DFT results

DFT-PBE run on ordered W0.125Mo0.875 (space group P2/m, No. 10), (100) biaxial strain, ε∥ = +1.6%, ε⊥ = 0 (remark: doubtful) finished: strain energy per atom = 13.82 meV per atom
MACE-MPA-0 (machine-learned potential) run on Ga3AlAs4 (space group I-42m), +1% uniaxial strain along [100] finished: strain energy per atom = 0.400 meV per atom, uniaxial stress (tension positive) = 0.540 GPa
MACE-MPA-0 (machine-learned potential) run on Ti2Si3C5 (space group R3m, No. 160), under biaxial strain of -1.5% in the (0001) plane finished: strain energy per atom = 6.890 meV per atom, mean biaxial stress (tension positive) = -6.412 GPa
MACE-MPA-0 (machine-learned potential) run on Pb2ZrTiO6 (space group P4mm, No. 99), under uniaxial strain of +2% in the [100] direction, other dimensions fixed finished: strain energy per atom = 3.316 meV per atom, uniaxial stress (tension positive) = 3.638 GPa
DFT-PBEsol run on In3GaAl2N6 (space group Cm, No. 8), -1% uniaxial strain parallel to [100] finished: strain energy per atom = 0.897 meV per atom, uniaxial stress (tension positive) = -2.021 GPa
PET-OMAD-S (machine-learned potential) run on La2CuAl (space group P4/mmm, No. 123), -1.5% uniaxial strain parallel to [001] (remark: doubtful: it relaxed to a cell whose proportions differ from the given one's by over 8%) finished: strain energy per atom = 0.442 meV per atom, uniaxial stress (tension positive) = -0.404 GPa
MACE-MPA-0 (machine-learned potential) run on MnFeNi6 (space group P4/mmm, No. 123), (001) biaxial strain, ε∥ = +1.6%, ε⊥ = 0 finished: strain energy per atom = 7.818 meV per atom, mean biaxial stress (tension positive) = 6.626 GPa
PET-OMat-S (machine-learned potential) run on PbCdS2 (space group Cm, No. 8), under uniaxial strain of -2.25% in the [001] direction, other dimensions fixed finished: strain energy per atom = 3.427 meV per atom, uniaxial stress (tension positive) = -2.096 GPa
PET-OMat-S (machine-learned potential) run on Ba2HfZrO6 (space group P4/mmm), +3% uniaxial strain along [100] finished: strain energy per atom = 9.485 meV per atom, uniaxial stress (tension positive) = 6.689 GPa
DFT (r2SCAN) run on LaAlSi (space group I4_1md, No. 109), (001) biaxial strain, ε∥ = +2%, ε⊥ = 0 finished: strain energy per atom = 9.770 meV per atom, mean biaxial stress (tension positive) = 3.299 GPa
MACE-MPA-0 (machine-learned potential) run on FeMoSi2 (space group P2_1, No. 4), under biaxial strain of +1% in the (001) plane finished: strain energy per atom = 2.293 meV per atom, mean biaxial stress (tension positive) = 2.793 GPa
PET-OMAD-S+D3(BJ) (machine-learned potential) run on Sr2BiTaO6 (space group R-3, No. 148), under biaxial strain of +2% in the (0001) plane finished: strain energy per atom = 10.37 meV per atom, mean biaxial stress (tension positive) = 5.681 GPa
PET-OMat-S (machine-learned potential) run on Ta5N6 (space group P63/mcm), +0.8% uniaxial strain along [11-20] finished: strain energy per atom = 0.843 meV per atom, uniaxial stress (tension positive) = 3.133 GPa
DFT (r2SCAN) run on Sc5AlN6 (space group C2/m, No. 12), +1.5% uniaxial strain parallel to [100] finished: strain energy per atom = 2.985 meV per atom, uniaxial stress (tension positive) = 6.124 GPa
PET-OMat-S (machine-learned potential) run on Zn2SSe (space group P3m1), -4.5% biaxial strain in the (0001) plane finished: strain energy per atom = 38.64 meV per atom, mean biaxial stress (tension positive) = -6.613 GPa
DFT-PBEsol run on Hf5AlSiC3 (space group R3m, No. 160), (0001) biaxial strain, ε∥ = +2%, ε⊥ = 0 (remark: doubtful) finished: strain energy per atom = 14.27 meV per atom
DFT-PBEsol run on phenacite-type Ge3N4, +1% uniaxial strain parallel to [1-100] finished: strain energy per atom = 0.763 meV per atom, uniaxial stress (tension positive) = 2.128 GPa
PET-OMat-S (machine-learned potential) run on ordered Ta0.2Nb0.8N (space group P-6m2, No. 187), under biaxial strain of +1% in the (0001) plane finished: strain energy per atom = 4.788 meV per atom, mean biaxial stress (tension positive) = 6.815 GPa
r²SCAN+rVV10 run on BN (space group P-6m2, No. 187), under biaxial strain of +3% in the (0001) plane finished: strain energy per atom = 51.29 meV per atom, mean biaxial stress (tension positive) = 29.65 GPa
Stillinger-Weber (force field) run on ordered CdS0.5Te0.5 (space group P3m1, No. 156), under biaxial strain of -0.75% in the (0001) plane finished: strain energy per atom = 0.959 meV per atom, mean biaxial stress (tension positive) = -0.704 GPa
DFT-PBE run on MoO3, nanosheet, +1% in-plane uniaxial strain perpendicular to the shortest lattice vector finished: strain energy per atom = 0.313 meV per atom
MACE-MPA-0+D3(BJ) (machine-learned potential) run on In4Se3S (space group P3m1), -2% biaxial strain in the (0001) plane finished: strain energy per atom = 7.227 meV per atom, mean biaxial stress (tension positive) = -2.034 GPa
DFT (LDA) run on LiInO2 (space group I4_1/amd, No. 141), -1% uniaxial strain parallel to [001] finished: strain energy per atom = 0.308 meV per atom, uniaxial stress (tension positive) = -0.668 GPa
MACE-MPA-0+D3(BJ) (machine-learned potential) run on Sc4Al3N7 (space group R-3m, No. 166), under biaxial strain of -1% in the (0001) plane finished: strain energy per atom = 3.463 meV per atom, mean biaxial stress (tension positive) = -5.667 GPa
PBE+D3(BJ) run on AlIn5As6 (space group Cm, No. 8), +1% uniaxial strain parallel to [010] finished: strain energy per atom = 0.571 meV per atom, uniaxial stress (tension positive) = 0.681 GPa
MACE-MPA-0+D3(BJ) (machine-learned potential) run on NaMnAs (space group P4/nmm), -1.2% biaxial strain in the (110) plane finished: strain energy per atom = 1.594 meV per atom, mean biaxial stress (tension positive) = -1.239 GPa
DFT-PBE run on TaNbAl10 (space group P312), +2.25% biaxial strain in the (0001) plane finished: strain energy per atom = 7.033 meV per atom, mean biaxial stress (tension positive) = 3.202 GPa
Stillinger-Weber (force field) run on HgZnSe2 (space group P3m1), +2% biaxial strain in the (0001) plane finished: strain energy per atom = 6.984 meV per atom, mean biaxial stress (tension positive) = 2.169 GPa
PET-OMAD-S (machine-learned potential) run on α-NaAlH4, under biaxial strain of -4.5% in the (001) plane finished: strain energy per atom = 7.838 meV per atom, mean biaxial stress (tension positive) = -2.699 GPa
PET-OMat-S (machine-learned potential) run on ordered InTe0.5Se0.5, nanosheet, under an in-plane biaxial strain of -2% finished: strain energy per atom = 5.816 meV per atom, mean in-plane 2D stress (positive = tensile) = -1.222 N/m
CHGNet 0.3.0+D3(BJ) (machine-learned potential) run on ordered WS0.75Se1.25 (space group Cm, No. 8), (100) biaxial strain, ε∥ = +1.5%, ε⊥ = 0 finished: strain energy per atom = 6.857 meV per atom, mean biaxial stress (tension positive) = 3.814 GPa
PET-OMat-S+D3(BJ) (machine-learned potential) run on ScGaIn2O6 (space group R3, No. 146), strained +5.4% in shear between [11-20] and [0001] finished: strain energy per atom = 7.171 meV per atom, shearing stress = 3.510 GPa